amorphous SiO2 with 4.1 OH per nm², tris(acetylacetonato)ruthenium adsorbed on a full inhibitor layer of acetic acid (bound by AcOH + OH* → C2H3O2* + H2O; 3.4 per nm²), less one molecule per cell,, 1.45 nm² cell, gas at 10 Pa by transition-state theory on optB88-vdW//r2SCAN+rVV10 (remark: not checked against measurements; crowded by its periodic images; one patch of a glass that a learned potential made; the slab has a lower form; with estimated vibrations) → log10 of the equilibrium fractional coverage by the intact molecule at 250 °C, ignoring reactions -0.9
bare (0001) face of ruthenium, tetrakis(dimethylamido)hafnium adsorbed on a full inhibitor layer of butylamine (bound by BuNH2 → C4H10N* + ½ H2; 2.5 per nm²), surface cell area 1.57 nm², p = 10 Pa by transition-state theory on rev-vdW-DF2//r2SCAN+rVV10 (remark: not checked against measurements; with estimated vibrations) → log10 of the equilibrium fractional coverage by the intact molecule at 250 °C, ignoring reactions -8.1
bare TiN(100) slab, (1-ethyl-1,4-cyclohexadiene)(ethylbenzene)ruthenium adsorbed on a full inhibitor layer of 3-hexyne (bound by hexyne → C6H9* + ½ H2; 2.8 per nm²), surface cell area 1.78 nm², p = 10 Pa by transition-state theory on optB88-vdW//r2SCAN+rVV10 (remark: not checked against measurements; with estimated vibrations) → log10 of the equilibrium fractional coverage by the intact molecule at 250 °C, ignoring reactions -5.8
amorphous Si3N4 with 4.3 NH2 and 4.3 NH per nm², (cyclopentadienyl)tris(dimethylamido)hafnium adsorbed on a full inhibitor layer of trichloro(propyl)silane (bound by Si(nPr)Cl3 + H* → SiC3H7Cl2* + HCl; 2.6 per nm²), 1.16 nm² cell, gas at 10 Pa by transition-state theory on r2SCAN+rVV10 (remark: not checked against measurements; one patch of a glass that a learned potential made; the slab has a lower form; with estimated vibrations) → log10 of the equilibrium fractional coverage by the intact molecule at 250 °C, ignoring reactions -8.5
bare (110) face of tungsten, MoOF4 adsorbed on a full inhibitor layer of (dimethylamino)trimethylsilane (bound by SiMe3(NMe2) → SiC5H14N* + ½ H2; 2.0 per nm²), surface cell area 1.48 nm², p = 10 Pa by transition-state theory on optB88-vdW//r2SCAN+rVV10 (remark: not checked against measurements; with estimated vibrations) → log10 of the equilibrium fractional coverage by the intact molecule at 400 °C, ignoring reactions -2.4
amorphous Al$_{2}$O$_{3}$ with 7.2 OH/nm², MoOF4 adsorbed on a full inhibitor layer of aniline (bound by aniline + OH* → C6H6N* + H2O; 4.5 per nm²), surface cell area 1.11 nm², p = 10 Pa by transition-state theory on r2SCAN+rVV10 (remark: not checked against measurements; one patch of a glass that a learned potential made; the slab has a lower form; with estimated vibrations) → log10 of the equilibrium fractional coverage by the intact molecule at 400 °C, ignoring reactions -9.3